| Compound | Space group | observed | Theory | Result |
|---|---|---|---|---|
| 2H-WSe2 | P63/mmc, no. 194 | band gap = 1.2 eV (n-type) | MS2 | theoretical electronic band gap 0.95 eV |
| Fe6Al2C | P4/mmm | - | r²SCAN | magnetization M 1.32 μ_B/atom |